Computed values

* Hf1 N2 O1 Zr1 [#8]: DFT-PBE calculated band gap 1.87 eV
* thortveitite-type cadmium pyroarsenate, (110) facet, t_film = 16.7 Å: DFT-PBE mean distance to the nearest neighbour 1.817 Å, distance between the film's outermost nuclei 15.69 Å, shortest distance between two atoms 1.705 Å
* FeSb2 (iron diantimonide) [#58], (010) facet, t_film = 6.5 Å: DFT-PBE density of states within about 0.2 eV of the Fermi level 0.978 states/eV per atom, spin polarisation near the Fermi level -49.37 %, largest spin moment on one atom 1.722 μB
* Au1 Pt1 Sn8 [#5], neutral Au_Sn defect (site 2 of 2), supercell of 30 atoms: DFT-r2SCAN mean outward shift of the defect site's first shell of neighbours -0.016 Å, largest shift of a host atom 0.237 Å